According to MACE-MPA-0 (machine-learned potential), a Ga<sub>Ge</sub> center in ordered AgGe<sub>0.5</sub>Si<sub>0.5</sub>Te<sub>2</sub> in Fmm2 (1 in every 4 substituted) has a substitution energy of -0.57 eV.
At the TM level, a Mn<sub>P</sub> center (site 2 of 2) in CdP<sub>2</sub> (cadmium diphosphide) in Pna2<sub>1</sub> (1 in every 16 substituted) (remark: doubtful: it includes the strain energy of another functional's geometry) shows a substitution energy of 2.33 eV.
According to GGA-PBEsol, a Fe<sub>Ga</sub> center in ordered In<sub>0.75</sub>Ga<sub>0.25</sub>As<sub>0.75</sub>Sb<sub>0.25</sub> in R3m (1 in every 4 substituted) (remark: doubtful) has a substitution energy of 1.80 eV.
At the GGA-PBEsol level, an Al<sub>Ge</sub> center (4-fold site) in Ca2 Cu4 Ge3 Pt1 in C222 (1 in every 9 substituted) shows a substitution energy of -0.43 eV.